| Compound | Case | Functional | Remark | Energy relative to the bulk rutile (P42/mnm) phase and free HF and H2O at 0 K [meV per cation] | Total energy of the uncleaved crystal relative to that of bulk rutile (space group P42/mnm) [meV per cation] |
|---|---|---|---|---|---|
| a free-standing (100) film of 8 cation layers cut from anatase (I41/amd) TiO2 | 2×1 cell, with 2 × (O replaced by 2 F) on each face per 72 Å² cell | r2SCAN on r2SCAN+rVV10 geometries | not checked against measurements; these methods wrongly put other TiO2 phases below rutile | -34.6 | -42.5 |